Calculated properties

IrCeGe3 (I4mm, No. 107) by r²SCAN -> modulus of the Ce atomic spin moment with SO coupling 0.95 Bohr magnetons
VKCl5 (Imm2, No. 44) by r2SCAN+U+rVV10 -> effective mass of holes in the a direction 3.6 m₀, m*h,b 42 m₀, mh* along c 44 m₀